| Formula | Symmetry | Functional | Remark | Result |
|---|---|---|---|---|
| film of TiO2(101) [I41/amd] on rhombohedral InF3(01-12) | - | r2SCAN+rVV10 | - | minimum atom–atom distance between film and substrate 2.00 Å; interfacial dipole shift -0.820 eV |
| film of tetragonal FePt(101) on rhombohedral AlF3(0001) | - | r2SCAN+rVV10 | this method failed a lab check: work of separation | work of interfacial separation 0.892 J/m² |
| interface of Ga0.8125Al0.1875N with Ga0.125Al0.875N, (0001) orientation, at the in-plane lattice constant of Ga0.8125Al0.1875N | - | HSE06 + SOC | - | ΔE_c (Ga0.125Al0.875N relative to Ga0.8125Al0.1875N) 0.906 eV; calculated energy gap of Ga0.8125Al0.1875N 3.60 eV; calculated energy gap of Ga0.125Al0.875N 4.90 eV |
| film of orthorhombic PdSi(101) on rhombohedral Ga2O3(0001) | - | r2SCAN+rVV10 | - | minimum atom–atom distance between film and substrate 1.72 Å; interfacial dipole shift -0.316 eV |
| film of cubic KBr(100) on cubic CeO2(111) | - | r2SCAN+rVV10 | - | work of interfacial separation 0.300 J/m²; minimum atom–atom distance between film and substrate 3.03 Å; interfacial dipole shift -0.295 eV |
| film of bct In(001) on tetragonal Hf3Si2(100), coincidence cell 2 | - | r2SCAN+rVV10 | - | work of interfacial separation 2.47 J/m²; minimum atom–atom distance between film and substrate 2.63 Å; contact potential difference V_CPD 0.594 eV |
| chalcopyrite Ga0.5Al0.5As | - | derived from HSE06 and from an estimate of the branch point (r2SCAN+rVV10) | - | shifted charge neutrality level (CNL) above the VBM 0.696 eV |
| hexagonal V2AlC(0001)/cubic PbS(100), coincidence cell 3 | - | r2SCAN+rVV10 with HSE06 band edges | this method failed a lab check: a barrier's change between two metals on one substrate | p-type Schottky barrier height 0.0989 eV |
| Ti2NbO6 | P-31m | r2SCAN | - | enthalpy of formation -3.10 eV per atom |
| orthorhombic MgSiN2(010)/rhombohedral MgPdF6(01-12) heterojunction | - | r2SCAN+rVV10 with HSE06 band edges | - | ΔE_v (MgSiN2 relative to MgPdF6) 2.93 eV; ΔE_c (MgSiN2 relative to MgPdF6) 4.28 eV |
| monolayer MgCl2 stacked on monolayer WTe2 | - | r2SCAN+rVV10 with HSE06 band edges | this method failed a lab check: barrier for holes | ΔE_v (WTe2 relative to MgCl2) 4.53 eV |
| 3C-Ag(111)/orthorhombic GeAsSe(001), coincidence cell 2 | - | r2SCAN+rVV10 with HSE06 band edges | this method failed a lab check: a barrier's change between two metals on one substrate | n-type Schottky barrier height 0.581 eV; p-type Schottky barrier height 1.70 eV |
| Pt2PdSi | No. 63 | r2SCAN | - | magnetic moment 0.00 μB per atom |
| F-43m CdS(111)B on R3m InSe(0001), fit 2 | - | r2SCAN+rVV10 | - | work of interfacial separation 0.416 J/m²; minimum atom–atom distance between film and substrate 2.62 Å; interfacial dipole shift 0.334 eV |
| film of orthorhombic BiTaO4(010) on monoclinic HfS3(001) | - | r2SCAN+rVV10 | - | work of interfacial separation 0.302 J/m²; minimum atom–atom distance between film and substrate 3.35 Å; interfacial dipole shift -0.219 eV |
| chalcopyrite AgAlTe2(101)/cubic HfO2(111) heterojunction | - | r2SCAN+rVV10 with HSE06 band edges | - | ΔE_v (AgAlTe2 relative to HfO2) 3.01 eV; ΔE_c (AgAlTe2 relative to HfO2) -0.463 eV |
| TiAl(101)/baddeleyite-type HfO2(−111) interface | - | r2SCAN+rVV10 with HSE06 band edges | - | n-type Schottky barrier height 1.58 eV |
| film of body-centered cubic Ta(110) on mullite-type Bi2Al4O9(100) | - | r2SCAN+rVV10 | - | minimum atom–atom distance between film and substrate 1.99 Å; interfacial dipole shift 2.39 eV |
| cubic Cu3Au(110)/trigonal BaMg2P2(0001) | - | r2SCAN+rVV10 with HSE06 band edges | this method failed a lab check: a barrier's change between two metals on one substrate | n-type Schottky barrier height 0.381 eV; p-type Schottky barrier height 1.38 eV |
| cubic NaF(100)/cubic CdSe(110) heterojunction, coincidence cell 3 | - | r2SCAN+rVV10 with HSE06 band edges | - | ΔE_v (NaF relative to CdSe) -3.78 eV; ΔE_c (NaF relative to CdSe) 3.67 eV |
| film of hexagonal Ti2InN(0001) on orthorhombic SrCaSn(100) | - | r2SCAN+rVV10 | - | minimum atom–atom distance between film and substrate 2.80 Å; interfacial dipole shift 2.66 eV |
| tetragonal Sr4As2O(001)/4H SiC(10-10) heterojunction | - | r2SCAN+rVV10 with HSE06 band edges | - | ΔE_v (Sr4As2O relative to SiC) 0.948 eV; ΔE_c (Sr4As2O relative to SiC) -0.445 eV |
| film of cubic NiAl(110) on orthorhombic Sr2Nb2O7(010) | - | r2SCAN+rVV10 | - | minimum atom–atom distance between film and substrate 1.85 Å; interfacial dipole shift 1.28 eV |
| Nb(100)/single-layer InSe contact | - | r2SCAN+rVV10 with HSE06 band edges | the sheet didn't stay whole; this method failed a lab check: a barrier's change between two contacts, against spectra | n-type Schottky barrier height 0.935 eV; p-type Schottky barrier height 1.48 eV |